First-principles data

Within r²SCAN+rVV10, one Ar atom in amorphous HfO₂ network (lowest-energy interstitial site of one cell, centre 2.48 Å from the nearest pristine host atom, shortest contact with the host Ar···O 2.66 Å, static configuration) (remark: a learned potential made the glass) is found to have a net Bader charge of the argon atom of -0.02 e, a max. atomic displ. (host atoms) of 0.21 angstrom and a strain energy stored in the glass of 0.22 eV. Within r²SCAN+rVV10, one Ar atom in amorphous AlN network (lowest-energy interstitial site of one cell, centre 2.19 Å from the nearest pristine host atom, shortest contact with the host Ar···N 2.46 Å, static configuration) (remark: a learned potential made the glass) is found to have a net Bader charge of the argon atom of -0.15 e, a max. atomic displ. (host atoms) of 0.28 angstrom and a strain energy stored in the glass of 0.58 eV. Within DFT (r2SCAN), diffusion of interstitial argon in cubic Ni-Al compound NiAl (Pm-3m) (highest-lying saddle configuration for diffusion in 3D, argon neighboured by 2 Ni and 3 Al, host aluminum dislodged from lattice sites) is found to have an Ar Bader charge of -0.53 e and an Ar Bader volume of 13.9 Å3. One Ar atom in borosilicate glass with an atomic ratio B:Si = 4:15 (modeled as Si₃₀B₈O₇₂) (at one cell's bottleneck, in a ring of 7 Si, 3 B and 10 O atoms, centred 2.34 Å from the nearest atom of the undisturbed glass, closest contact Ar to B 2.71 Å, at the transition state) was studied in r²SCAN+rVV10 (remark: the glass is a bond-switching model), where its net Bader charge of the argon atom equals 0.00 e, its max. atomic displ. (host atoms) equals 0.59 angstrom and its strain energy stored in the glass equals 0.30 eV. Within r²SCAN+rVV10, one Ar atom in organosilicate glass (SiCOH) with 25% of the bridging O atoms replaced by CH₂ (Si₃₂C₁₆O₄₈H₃₂ supercell) (lowest-energy interstitial site of one cell, centre 2.75 Å from the nearest pristine host atom, shortest contact with the host Ar···H 2.84 Å, static configuration) (remark: the glass is a bond-switching model) is found to have a net Bader charge of the argon atom of -0.01 e, a max. atomic displ. (host atoms) of 0.12 angstrom and a strain energy stored in the glass of 0.00 eV.